First-principles data

| crystal | symmetry | case | theory | remark | result |
|---|---|---|---|---|---|
| beta-Ga2O3 | C2/m | Be on Ga's site next to interstitial Li, charge +1, spin 1/2, on the Ga site with 4 O at a mean 1.84 Å, about Cs symmetry, nucleus: O with 1 Be at 1.56 Å and 2 Ga at 1.83 to 1.94 Å, 2.93 Å from the atom with the most spin, mean of 2 alike | PBEsol on HSE06 geometries | - | isotropic hyperfine interaction with the oxygen-17 nucleus -3.28 MHz; ¹⁷O dipolar hyperfine coupling T (A∥ = a_iso + 2T) -11.9 MHz; C_Q(¹⁷O) 4.19 MHz; ∫(ρ↑ − ρ↓) dV over the atom's Voronoi cell 0.074 electrons |
| monoclinic HfO2 | P21/c | (Si(Hf)–Si(Hf)) defect complex, charge +1, spin 1/2, about C1 symmetry, nucleus: O with 1 Si at 1.75 Å and 2 Hf at 2.27 to 2.59 Å, with the most spin | DD-PBE0 on HSE06 geometries | - | isotropic hyperfine interaction with the oxygen-17 nucleus -55.1 MHz; ¹⁷O dipolar hyperfine coupling T (A∥ = a_iso + 2T) -83.0 MHz; C_Q(¹⁷O) 7.86 MHz; ∫(ρ↑ − ρ↓) dV over the atom's Voronoi cell 0.509 electrons |
| m-ZrO2 | - | (Ga(Zr)–Si(Zr)) defect complex, charge 0, spin 1/2, about C1 symmetry, nucleus: O with 4 Zr at 2.15 to 2.36 Å, 2.51 Å from the atom with the most spin | PBEsol on HSE06 geometries | a lower, rearranged state exists | isotropic hyperfine interaction with the oxygen-17 nucleus -11.4 MHz; ¹⁷O dipolar hyperfine coupling T (A∥ = a_iso + 2T) -8.13 MHz; C_Q(¹⁷O) -0.90 MHz; ∫(ρ↑ − ρ↓) dV over the atom's Voronoi cell 0.050 electrons |
| ordered Hf0.5Zr0.5O2 | Pc | point defect W(Hf), polar orthorhombic phase, Hf and Zr in alternate (001) planes, charge +1, spin 1/2, about C1 symmetry, nucleus: O with 1 W at 1.93 Å, 1 Hf at 2.23 Å and 1 Zr at 2.24 Å, 1.93 Å from the atom with the most spin | r²SCAN on HSE06 geometries | in a test radical the isotropic part was over 25% off the all-electron value | isotropic hyperfine interaction with the oxygen-17 nucleus -4.98 MHz; ¹⁷O dipolar hyperfine coupling T (A∥ = a_iso + 2T) -9.04 MHz |
| α-Al2O3 | - | (Mg(Al)–Zn(Al)) defect complex, charge 0, spin 1, about C1 symmetry, nucleus: O with 3 Al at 1.86 to 1.95 Å and 1 Zn at 2.07 Å, 2.55 Å from the atom with the most spin | DD-PBE0 on HSE06 geometries | - | isotropic hyperfine interaction with the oxygen-17 nucleus -14.1 MHz; ¹⁷O dipolar hyperfine coupling T (A∥ = a_iso + 2T) -10.5 MHz; ∫(ρ↑ − ρ↓) dV over the atom's Voronoi cell 0.151 electrons |
| low quartz (SiO2) | - | (Zr(Si)–Li(i)) defect complex, charge 0, spin 1/2, about C2 symmetry, nucleus: O with 1 Si at 1.58 Å, 1 Li at 1.82 Å and 1 Zr at 2.08 Å, 2.08 Å from the atom with the most spin, mean of 2 alike | DD-PBE0 on HSE06 geometries | - | isotropic hyperfine interaction with the oxygen-17 nucleus -4.35 MHz; ¹⁷O dipolar hyperfine coupling T (A∥ = a_iso + 2T) -4.40 MHz; C_Q(¹⁷O) -2.95 MHz; ∫(ρ↑ − ρ↓) dV over the atom's Voronoi cell 0.059 electrons |
| MgO | Fm-3m | (Ga(Mg)–Li(Mg)) defect complex, charge +1, spin 1/2, about Cs symmetry, nucleus: O with 5 Mg at 2.06 to 2.10 Å and 1 Li at 2.10 Å, 2.98 Å from the atom with the most spin, mean of 2 alike | DD-PBE0 on HSE06 geometries | HSE06, which gave the structure, may spread the hole too far | isotropic hyperfine interaction with the oxygen-17 nucleus -4.85 MHz; ¹⁷O dipolar hyperfine coupling T (A∥ = a_iso + 2T) -6.92 MHz; C_Q(¹⁷O) -0.83 MHz; ∫(ρ↑ − ρ↓) dV over the atom's Voronoi cell 0.039 electrons |